{"formula": "(2×2)-O_hcp/Ru(0001) at θ_O = 0.25", "case": "surface Ru atom (bonded to H and 9 Ru, and to Si of the adsorbate; 1.1 Å below the adsorbate-free surface's top heavy atom; one of 3 alike) beside reacted trisilylamine (split into H4NSi3 (on O and Ru) and 5 × H (on Ru)), adsorption density 0.99 nm⁻²", "xc": "r2SCAN+rVV10", "remark": "other products may be lower", "internuclear distance of the ruthenium-hydrogen bond [Å]": 1.68, "d_min(Ru–Ru) [Å]": 2.63, "maximum bond distance r_max(Ru–Ru) [Å]": 2.76, "substrate–adsorbate bond distance d(Ru–Si) [Å]": 2.50}